DFT results

At the SCAN level, a neutral vacancy on the oxygen sublattice (next to 1 Ge) in Zr2GeSiO8 [No. 82] (24-atom cell, from the pure elements) (remark: doubtful: it includes the strain energy of another functional's geometry) shows a defect formation energy of 4.33 eV. According to PBEsol, a neutral vacancy on the tungsten sublattice in tantalum tungsten silicide TaWSi4 [No. 65] (36-atom cell, from the pure elements) has a defect formation energy of 4.51 eV. At the PET-OMAD-S (machine-learned potential) level, neutral platinum on the germanium site (9-fold site) in zirconium platinum germanide ZrPtGe2 [No. 31] (32-atom cell, from the pure elements) shows a defect formation energy of -0.08 eV. At the MACE-MPA-0 (machine-learned potential) level, a neutral vacancy on the tellurium sublattice in cadmium telluride CdTe [No. 119] (under +0.75% of biaxial strain in the (001) plane, 32-atom cell, Te-rich) shows a defect formation energy of 2.48 eV. According to PBEsol, a neutral vacancy on the indium sublattice in ordered In0.5Al0.5Sb [No. 31] (32-atom cell, from the pure elements) has a defect formation energy of 2.16 eV. At the optB88-vdW level, neutral molybdenum on the selenium site in MoSSe [No. 187] (24-atom cell, from the pure elements) (remark: doubtful: it includes the strain energy of another functional's geometry) shows a defect formation energy of 4.41 eV. At the SCAN level, neutral molybdenum on the tungsten site in ordered W0.5Mo0.5N [No. 194] (32-atom cell, from the pure elements) (remark: doubtful: it includes the strain energy of another functional's geometry) shows a defect formation energy of -0.69 eV. According to LDA, a neutral vacancy on the lanthanum sublattice in rhombohedral perovskite AlLaO3 (40-atom cell, from the pure elements) (remark: doubtful: it includes the strain energy of another functional's geometry) has a defect formation energy of 12.90 eV.